Computed values

compound, symmetry, system, theory, result
PbPaNS₂, P4/nmm, -, r2SCAN, r2SCAN band gap before spin-orbit correction 0.73 eV
manganese iridium antimonide (MnIrSb₆), C2/m, 193Ir Mössbauer resonance, r2SCAN+rVV10, isomeric shift of iridium referred to Ir metal -0.45 mm/s
sodium thallium barium chloride (NaTlBaCl₆), P312, -, r2SCAN+rVV10, electron effective mass for density of states calculations 0.94 m0; Nc at 300 K 2.3e+19 per cm³; splitting between the lowest and second-lowest conduction bands 3.85 eV; effective mass (holes) 11 m0; valence-band density-of-states effective mass 19 m0; effective density of states at the valence band edge at 300 K 2e+21 per cm³
yttrium silver tin selenide (YAgSn₂Se₄), P2/m, -, r2SCAN with spin–orbit coupling, valence-band spin splitting 0.00 meV; valence-band linear Rashba/Dresselhaus spin-splitting coefficient 0.00 eV Å; spin splitting of the conduction band 0.00 meV; conduction-band spin-splitting coefficient α 0.00 eV Å
Ge₂AsTe₄, C2/m, -, r2SCAN+rVV10, ρλ along the worst axis 34.7 ×10⁻¹⁶ Ω m²
cobalt platinum telluride (CoPt₂Te₆), P3̄1m, -, r2SCAN+rVV10, Fermi-level DOS including spin-orbit effects 0.21 per eV per atom
thorium platinum beryllium silicide (Th₂Pt₄BeSi₃), P4̄m2, -, r2SCAN, 3p orbital population per Si atom (occupied states) 2.8; Si 3p-band center vs. EF (occupied states) -4.05 eV
YCrMoO6, P-31c, -, r2SCAN with spin–orbit coupling, magnetocrystalline anisotropy constant 0.034 MJ/m³; magnetocrystalline anisotropy (MCA) 0.023 meV per magnetic atom; spin magnetisation 0.32 T